DFT results

ordered Mg0.25Hg0.5Cd0.25Te (#121), interstitial H (H_i) / the study of a defect in HSE06 (with r2SCAN+rVV10's lattice and size correction) / HSE06 formation energy of H_i⁺ at the VBM (H2 gas reference): 0.82 eV
Ba5Bi5O13 (C2), interstitial H / the study of a defect in HSE06 (in r2SCAN's lattice) / HSE06 formation energy of H_i⁺ at the VBM (H2 gas reference): -0.89 eV
ScTeI (#59), interstitial H (H_i) / the study of a defect in HSE06 (with r2SCAN+rVV10's lattice and size correction) / HSE06 formation energy of H_i⁺ at the VBM (H2 gas reference): 1.26 eV
Ag2HgGeTe2S2 (#5), interstitial H (H_i) / the study of a defect in HSE06 (with r2SCAN+rVV10's lattice and size correction) / HSE06 formation energy of H_i⁺ at the VBM (H2 gas reference): 0.58 eV
ordered InSb0.125As0.875 (#216), interstitial H (H_i) / the study of a defect in HSE06 (with r2SCAN+rVV10's lattice and size correction) / HSE06 formation energy of H_i⁺ at the VBM (H2 gas reference): 1.25 eV
Rb2US4 (#139), interstitial H (H_i) / the study of a defect in HSE06 (with r2SCAN+rVV10's lattice and size correction) / HSE06 formation energy of H_i⁺ at the VBM (H2 gas reference): -0.18 eV
CuIn2AsS2 (#119), interstitial H (H_i) / the study of a defect in HSE06 (with r2SCAN's lattice and size correction) / HSE06 formation energy of H_i⁺ at the VBM (H2 gas reference): 0.70 eV
Tl2HfO3 (#11), interstitial H (H_i) / the study of a defect in HSE06 (with r2SCAN+rVV10's lattice and size correction) / HSE06 formation energy of H_i⁺ at the VBM (H2 gas reference): -1.19 eV
Ag2HgGeTeSe3 (Cm), interstitial H / the study of a defect in HSE06 (with r2SCAN+rVV10's lattice and size correction) / HSE06 formation energy of H_i⁺ at the VBM (H2 gas reference): 0.85 eV
Ca2MoO5 (C2), interstitial H / the study of a defect in HSE06 (in r2SCAN's lattice) / HSE06 formation energy of H_i⁺ at the VBM (H2 gas reference): -2.49 eV